DFT results

Q: What does r²SCAN+rVV10 give for In2Sn2S5 (C2/m)?
A: The valence band DOS mass is 0.37 m_0, the valence-band effective DOS at 300 K is 5.6e+18 cm^-3 and the E(VB) − E(VB−1) is 1.40 eV.

Q: What does r²SCAN+rVV10 give for monoclinic As2 I2 Se1 Te1 (Pm)?
A: The valence band DOS mass is 3.8 m_0, the valence-band effective DOS at 300 K is 1.9e+20 cm^-3 and the E(VB) − E(VB−1) is 0.27 eV.

Task: estimate the r²SCAN+rVV10 result for orthorhombic Ge1 Se3 Te1 Zr1 (Cmc2$_1$).
Answer: valence band DOS mass 0.62 m_0, valence-band effective DOS at 300 K 1.2e+19 cm^-3 and E(VB) − E(VB−1) 0.37 eV

Task: estimate the r²SCAN+U+rVV10 result for CoHPO3·H2O (Pca21).
Answer: valence band DOS mass 11 m_0, valence-band effective DOS at 300 K 9.2e+20 cm^-3 and splitting between the top valence band and the next same-spin band 0.00 eV

Task: estimate the r²SCAN+rVV10 result for monoclinic Al2 Ga1 Se6 Sn1 (C2/c).
Answer: valence band DOS mass 3.0 m_0, valence-band effective DOS at 300 K 1.3e+20 cm^-3 and splitting between the top valence band and the next same-spin band 0.01 eV

Task: estimate the r²SCAN+rVV10 result for monoclinic Ir1 Te4 W1 (Cm).
Answer: valence band DOS mass 1.6 m_0, valence-band effective DOS at 300 K 5.1e+19 cm^-3 and splitting between the top valence band and the next same-spin band 0.17 eV

Task: estimate the r²SCAN+rVV10 result for monoclinic I6 S1 Sn4 (C2/m).
Answer: valence band DOS mass 1.3 m_0, valence-band effective DOS at 300 K 3.5e+19 cm^-3 and E(VB) − E(VB−1) 0.03 eV

Task: estimate the r²SCAN+rVV10 result for TlYI4 (C2/m).
Answer: valence band DOS mass 0.89 m_0, valence-band effective DOS at 300 K 2.1e+19 cm^-3 and E(VB) − E(VB−1) 0.49 eV